Crystal, Space group, System, Theory, Remark, Result
CaRhCu4, F-43m, -, PBEsol, -, "Drude plasma energy (mean over directions) 3.404 eV; resistivity times mean free path, ρλ (mean over directions) 16.26 10⁻¹⁶ Ω m²; Poisson's ratio (Hill average) 0.317; longitudinal speed of sound in a polycrystal 5.014 km/s; transverse speed of sound in a polycrystal 2.598 km/s; elastic Debye temperature 360.7 K"
SrCaPb2TeSe3, Pm, -, PET-OMat-S (machine-learned potential), -, bulk modulus 42 GPa
Al3BSb3As, Amm2, -, HSE06, doubtful: it includes the strain energy of another functional's geometry, energy of mixing from Al3BSb4 and Al3BAs4 in the Amm2 structure -42.05 meV/atom
Pb3SeTe2, Immm, on the lattice of Ba3SeTe2, HSE06, without LO-TO splitting, highest zone-center phonon 77 cm⁻¹